{"compound": "Sc5SiS5", "space_group": "C2/m, No. 12", "system": "Hf dopant on a Sc site (site 1 of 3), 1-in-20 replacement", "method": "r2SCAN", "a [Å]": 11.74, "b-axis length [Å]": 5.238, "unit-cell edge length c [Å]": 7.423, "⟨d⟩ from the doped site to its 6 NNs [Å]": 2.615, "lattice volume change on a per-atom basis [%]": -0.404}
{"compound": "Ag2In2SiS6", "space_group": "Cc, No. 9", "method": "r2SCAN", "a [Å]": 12.25, "b-axis length [Å]": 7.204, "unit-cell edge length c [Å]": 12.23}